Computed values

K on the Ge site in zinc-blende GeSi was studied in r2SCAN, where its K–Si nearest-neighbour bond length for charge +1 equals 2.99 angstrom, its Δr(K) from the lattice site, q = +1 equals 1.08 angstrom, its K–Si nearest-neighbour bond length for charge 0 equals 2.78 angstrom and its Δr(K) from the lattice site, q = 0 equals 1.37 angstrom.